Calculated properties

With PET-OMAD-S (machine-learned potential), we obtain for trigonal CdHgSe₂ (cadmium mercury selenide) in P3m1, no. 156 a formation energy per atom of -0.4 eV atom⁻¹.
Calculations on orthorhombic SrSnSe₂ (strontium tin selenide) in Imma, no. 74 with PET-MAD-S 1.6 (machine-learned potential) yield a formation energy per atom of -1.4 eV atom⁻¹.
With r2SCAN, we obtain for monoclinic Hf₂Ta₃MoC₆ (hafnium tantalum molybdenum carbide) in Cm, no. 8 (remark: doubtful: it includes the strain energy of another functional's geometry) a formation energy per atom of -0.8 eV atom⁻¹.
With PBEsol, we obtain for orthorhombic BaCaHf₂O₆ (barium calcium hafnium oxide) in Amm2, no. 38 a formation energy per atom of -3.4 eV atom⁻¹.
With r2SCAN, we obtain for hexagonal B₂Re a formation energy per atom of -0.4 eV atom⁻¹.
With r2SCAN+D3(BJ), we obtain for orthorhombic BO₄P in I222, no. 23 (remark: doubtful: it includes the strain energy of another functional's geometry) a formation energy per atom of -2.2 eV atom⁻¹.
Calculations on Al4N3Sb in P3m1 with LDA (remark: doubtful: it includes the strain energy of another functional's geometry) yield a formation energy per atom of -0.9 eV atom⁻¹.
Calculations on SrGaSn in P63/mmc with r2SCAN yield a formation energy per atom of -0.6 eV atom⁻¹.
With PBEsol, we obtain for Li2PbO3 in Cmc21 a formation energy per atom of -1.5 eV atom⁻¹.
With PBEsol, we obtain for tetragonal Mn-Fe-Ni compound MnFe₆Ni in P4/mmm, no. 123 a formation energy per atom of 0.1 eV atom⁻¹.
With MACE-MPA-0 (machine-learned potential), we obtain for tetragonal OSZr in P4̄m2, no. 115 a formation energy per atom of -2.1 eV atom⁻¹.
Calculations on orthorhombic Ni-Zn-Sn compound Ni₃Zn₃Sn₂ in Pmm2, no. 25 with rSCAN (remark: doubtful: it includes the strain energy of another functional's geometry) yield a formation energy per atom of 0.0 eV atom⁻¹.
Calculations on tetragonal Pb₃HfTi₂O₉ (lead hafnium titanium oxide) in P4/mmm, no. 123 with PBEsol (remark: doubtful: it includes the strain energy of another functional's geometry) yield a formation energy per atom of -2.4 eV atom⁻¹.
With PBE, we obtain for ZrSi7C8 in P3m1 (remark: doubtful: it includes the strain energy of another functional's geometry) a formation energy per atom of -0.1 eV atom⁻¹.
Calculations on orthorhombic Ta-Ag compound TaAg in Cmmm, no. 65 with PBE yield a formation energy per atom of 0.4 eV atom⁻¹.
Calculations on hexagonal BaCaMn₂O₆ (barium calcium manganese oxide) in P6̄m2, no. 187 with r2SCAN (remark: doubtful: it includes the strain energy of another functional's geometry) yield a formation energy per atom of -2.5 eV atom⁻¹.